Calculated properties

When BaCs$_{2}$O$_{8}$W$_{2}$ (C2/c, No. 15) is calculated with r2SCAN meta-GGA, the density ρ is 5.72 g/cm^3, the ΔE vs. competing phases is -1 meV per atom and the atomization energy per atom is 5.84 eV atom⁻¹.
We ran vdW-DF-cx on S$_{8}$SeTa$_{3}$ (P2$_{1}$/m, No. 11) and found that its density ρ is 6.68 g/cm^3 and its total DOS at the Fermi energy is 0.133 per eV per atom.
We ran r2SCAN meta-GGA on CdS (R3m, No. 160) and found that its density ρ is 4.73 g/cm^3, its ΔE vs. competing phases is -416 meV per atom and its atomization energy per atom is 2.81 eV atom⁻¹. In experiments on CdS (P63mc), the cohesive energy is 2.84 eV per atom (heats of formation). In experiments on CdS (greenockite, hexagonal, P63mc), the density is 4.82 g/cm³.
When Fe4O5 (P21) is calculated with r2SCAN+U, the density ρ is 5.54 g/cm^3 and the ΔE vs. competing phases is 64 meV per atom.